Computed values

According to DD-PBE0, oxygen interstitial (O_i) in a-InGaZnO4 quenched at a rate of 270 K/ps (remark: a learned potential made the glass; not checked against measurements; it may sooner change its charge at some sites; a lower hop is often missed) has a standard deviation over sites of the lowest single-hop barrier (charge -2, the spare oxide ion moves on) of 0.31 eV.